HF-mediated Ga–Sb bond scission in the GaSb model cluster Ga(OH)2(H2O)-SbH2 in water, 3 extra explicit H2O, [etchant] = 1 M, incoming ligand coordinates to the metal first / ωB97M-V/C-PCM//B3LYP-D4 (remark: this method missed its lab check; includes the metal's uptake of water; the metal may hold too few waters) / Gibbs energy of the second intermediate relative to the separated reactants (with the bond broken and a new group other than water on the metal, 25 °C): 44.2 kJ/mol / Gibbs free energy of TS3 (H transfer) relative to the separated reactants at 25 °C: 63.4 kJ/mol
breaking of the Si-N bond by HF2⁻(aq) in SiN_x modeled as the cluster Si(NHSiH3)2(OH)-NHSiH3, associative pathway, 3 additional explicit waters, etchant concentration 1 mol/L / LC-ωPBE-D3(BJ)/SMD//B3LYP-D4 (remark: this method missed its lab check) / ΔG of the second intermediate vs. separated reactants (adduct, 25 °C): 5.9 kJ/mol / Gibbs energy of the third reaction intermediate (adduct) minus the summed Gibbs energies of the individual reactants at 25 °C: 3.2 kJ/mol